orthorhombic AlY (Cmcm), anti-site disordering, long-range order parameter 0.75, where 1 is ordered and 0 random | DFT-PBEsol (remark: even the perfect host changes shape in PBEsol, so it may not keep this structure; the lattice partly rebuilt itself on relaxing; a cell changed shape, which a film might not allow) | smallest nearest-neighbour separation between aluminum atoms 2.53 Å | shortest Al–Y distance 2.84 Å | smallest nearest-neighbour separation between yttrium atoms 2.98 Å